Computed values

We ran PET-OMat-S (machine-learned potential) on the neutral rubidium vacancy (VRb) in CsCl-type RbH (32-atom cell, Rb-rich) and found that its defect formation energy is 0.95 eV. When the neutral oxygen vacancy (VO) (next to 2 Ga and 1 Ge) in Sc2Ga2GeO8 (C2/m, no. 12) (26-atom cell, from the pure elements) is calculated with r2SCAN+rVV10, the defect formation energy is 5.75 eV. We ran DFT-HSE06 on a neutral native arsenic interstitial (As_i) in CsZnAs (P-6m2, no. 187) (36-atom cell, from the pure elements) (remark: doubtful: it includes the strain energy of another functional's geometry) and found that its defect formation energy is 1.67 eV. When a neutral Cd vacancy (site 5 of 5) in Cd5ZnSe4Te2 (Cm) (36-atom cell, from the pure elements) is calculated with r2SCAN+D3(BJ)-ATM, the defect formation energy is 3.31 eV. When a neutral palladium-on-rhodium antisite (PdRh) (site 2 of 2) in Rh4PdAl5 (P4/mmm, no. 123) (40-atom cell, from the pure elements) is calculated with r2SCAN-L (remark: doubtful: it includes the strain energy of another functional's geometry), the defect formation energy is 0.71 eV. We ran DFT-r2SCAN on neutral antisite K on the Rb sublattice (next to 4 Bi, 1 Cs, 3 K and 3 Rb) in CsRb₃K₂Bi₂ (P3m1) (32-atom cell, from the pure elements) and found that its defect formation energy is 0.00 eV. When a neutral Sc-on-Al antisite in ScTaAl4 (F-43m) (24-atom cell, from the pure elements) is calculated with DFT-r2SCAN, the defect formation energy is 1.54 eV. We ran DFT-PBEsol on a neutral Pt vacancy in PtPd3Ga4 (R3) (32-atom cell, from the pure elements) and found that its defect formation energy is 1.82 eV. When the neutral cesium vacancy (VCs) in CsAuCdSe2 (C2/m, no. 12) (30-atom cell, from the pure elements) is calculated with mBEEF (remark: doubtful: it includes the strain energy of another functional's geometry), the defect formation energy is 3.32 eV. We ran MACE-MPA-0 (machine-learned potential) on the neutral rhodium vacancy (VRh) in SrMgRh4 (F-43m, no. 216) (24-atom cell, from the pure elements) and found that its defect formation energy is 1.04 eV. When the neutral nickel vacancy (VNi) (site 1 of 4) in FeNi9Zn2 (P4/mmm, no. 123) (48-atom cell, from the pure elements) is calculated with DFT-PBEsol, the defect formation energy is 1.90 eV. When a neutral Ni vacancy (12-fold site) in Ni2Ge (P-62m) (27-atom cell, Ge-rich) is calculated with DFT-r2SCAN, the defect formation energy is 0.19 eV. We ran r2SCAN+rVV10 on a neutral F vacancy in MnF2 (Pbcn) (24-atom cell, F-rich) (remark: doubtful: it includes the strain energy of another functional's geometry) and found that its defect formation energy is 6.02 eV. When the neutral tellurium vacancy (VTe) in Ge2SeTe (R3m, no. 160) (28-atom cell, from the pure elements) is calculated with DFT-r2SCAN (remark: doubtful: it includes the strain energy of another functional's geometry), the defect formation energy is 2.50 eV. When a neutral Cu vacancy in GdAgCu4 (F-43m) (24-atom cell, from the pure elements) is calculated with DFT-HSE06 (remark: doubtful: it includes the strain energy of another functional's geometry), the defect formation energy is 0.85 eV. When the neutral antimony vacancy (VSb) (site 2 of 2) in Ga3PSb2 (R3, no. 146) (24-atom cell, from the pure elements) is calculated with DFT-PBEsol (remark: doubtful), the defect formation energy is 1.76 eV. When the neutral iridium vacancy (VIr) (next to 4 Fe, 6 Ir and 2 Rh) in FeIr2Rh (Pmm2, no. 25) (32-atom cell, from the pure elements) is calculated with BEEF-vdW (remark: not the ground state; doubtful: it includes the strain energy of another functional's geometry), the defect formation energy is 1.55 eV. When a neutral cadmium-on-magnesium antisite (CdMg) in MgCdZn2Se4 (P3m1, no. 156) (32-atom cell, from the pure elements) is calculated with DFT-PBEsol, the defect formation energy is 1.32 eV. When the neutral oxygen vacancy (VO) (next to 2 Mg and 2 Zn) in MgZn2O3 (I-4m2, no. 119) (30-atom cell, from the pure elements) is calculated with DFT-PBEsol, the defect formation energy is 4.78 eV. We ran MACE-MPA-0 (machine-learned potential) on a neutral N vacancy (site 5 of 6) in HfTi4NbN6 (P3m1) (48-atom cell, from the pure elements) and found that its defect formation energy is 1.81 eV. We ran mBEEF on a neutral zirconium-on-bismuth antisite (ZrBi) (site 2 of 2) in CaBi2ZrO6 (R3, no. 146) (30-atom cell, from the pure elements) (remark: doubtful: it includes the strain energy of another functional's geometry) and found that its defect formation energy is -5.32 eV. We ran OFR2 on neutral nitrogen at an interstitial site (N_i) in Ti5Si3O (P63/mcm, no. 193) (36-atom cell, from the pure elements) (remark: doubtful: it includes the strain energy of another functional's geometry) and found that its defect formation energy is -0.38 eV. When a neutral Rh vacancy in YRuRh2C (P4/mmm) (30-atom cell, from the pure elements) is calculated with DFT-HSE06 (remark: doubtful: it includes the strain energy of another functional's geometry), the defect formation energy is 1.37 eV. When neutral oxygen at an interstitial site (O_i) in In3Ga2AlSb6 (P2, no. 3) (24-atom cell, from the pure elements) is calculated with DFT (LDA) (remark: doubtful: it includes the strain energy of another functional's geometry), the defect formation energy is -2.70 eV. We ran DFT-PBEsol on the neutral lanthanum vacancy (VLa) (site 2 of 2) in CaLa3Te4 (P63/mmc, no. 194) (64-atom cell, from the pure elements) and found that its defect formation energy is 1.89 eV. When a neutral iron-on-scandium antisite (FeSc) (site 2 of 5) in Sc12FeAl3 (P4/mmm, no. 123) (32-atom cell, from the pure elements) is calculated with DFT-r2SCAN (remark: doubtful), the defect formation energy is 0.78 eV. When a neutral iridium-on-silicon antisite (IrSi) in LaIr2GeSi (I4mm, no. 107) (25-atom cell, from the pure elements) is calculated with DFT-r2SCAN, the defect formation energy is 1.78 eV. When the neutral silicon vacancy (VSi) (9-fold site) in HfRh6Si4 (P-6m2, no. 187) (33-atom cell, from the pure elements) is calculated with DFT-PBEsol, the defect formation energy is 4.11 eV. When a neutral magnesium-on-molybdenum antisite (MgMo) in Mg3MoO6 (R3, no. 146) (70-atom cell, from the pure elements) is calculated with DFT-HSE06 (remark: doubtful: it includes the strain energy of another functional's geometry), the defect formation energy is 9.09 eV. We ran DFT-PBEsol on the neutral indium vacancy (VIn) in Y3Pt2AgIn3 (P31m, no. 157) (27-atom cell, from the pure elements) and found that its defect formation energy is 1.22 eV. When the neutral silicon vacancy (VSi) (10-fold site) in ZrNi3Ge2Si2 (Pm, no. 6) (32-atom cell, from the pure elements) is calculated with DFT-HSE06 (remark: doubtful: it includes the strain energy of another functional's geometry), the defect formation energy is 0.46 eV. When a neutral native palladium interstitial (Pd_i) in PtPdTeSe3 (Pc, no. 7) (24-atom cell, from the pure elements) is calculated with DFT-PBEsol, the defect formation energy is 0.33 eV.